A (0001)-oriented film of Ru (approx. thickness 13 Å, Pd instead of the outermost Ru) was studied in LDA, where its calculated bandgap equals 0.00 eV.

CsCl-type AgLi was studied in PET-OMAD-S (machine-learned potential), where its G_VRH equals 14.49 GPa, its E_VRH equals 39.50 GPa, its highest Γ-point phonon frequency of the simulation cell equals 394.7 cm-1 and its Poisson's ratio from the Hill-averaged bulk and shear moduli equals 0.363.